Calculated properties

Mg3Hg2SeTe4 (space group R3m, rhombohedral), under biaxial strain of +2% in the (0001) plane
functional: DFT-HSE06
calculated band gap: 1.13 eV

CaMn2O5 (space group Pmmn, orthorhombic)
functional: DFT-r2SCAN
remark: doubtful
calculated band gap: 0.56 eV

Rb3RuH6 (space group Fm-3m), at 3 GPa
functional: DFT-HSE06
calculated band gap: 1.40 eV

NaGaTe2 (space group P-4m2, tetragonal), +1% (001) biaxial strain, out-of-plane dimension fixed
functional: AM05
calculated band gap: 0.30 eV

LuZnSn (space group P63/mmc, hexagonal)
functional: DFT-HSE06
calculated band gap: 0.00 eV

Sr3MgFe2O9 (space group P-3m1, trigonal), -4.5% (0001) biaxial strain, out-of-plane dimension fixed
functional: LAK
calculated band gap: 0.81 eV

SrZrN2 (space group I-42d), at 6 GPa
functional: DD-r2SCANH
calculated band gap: 3.67 eV

ScTaCoSi2 (space group C2/m, monoclinic), at 8 GPa
functional: DFT-HSE06
calculated band gap: 0.00 eV

Ta2FeIr3 (space group Cmmm, orthorhombic), keeping the V2FeIr3 lattice
functional: DFT-PBEsol
calculated band gap: 0.00 eV

C12H16CdN2S8 (space group C2/m, monoclinic), under biaxial strain of +0.8% in the (010) plane
functional: HSE06+D3(BJ)
calculated band gap: 2.39 eV

Ba4TiRuO8 (space group Cmmm, orthorhombic)
functional: v2-sregTM
calculated band gap: 0.16 eV

Ti5Ir (space group C2/m)
functional: DFT-HSE06
calculated band gap: 0.00 eV